Computed values

- BiSb3Te3 [C2/m, No. 12], point defect Se_{Te} (next to 3 Bi and 3 Sb), 1 in 18: r2SCAN+rVV10+SOC (remark: doubtful: it includes the strain energy of another functional's geometry) energy of substitution -0.22 eV
- Ti2MnSe6 [C2/m, No. 12]: GGA-PBEsol magnetization M 0.31 μ_B/atom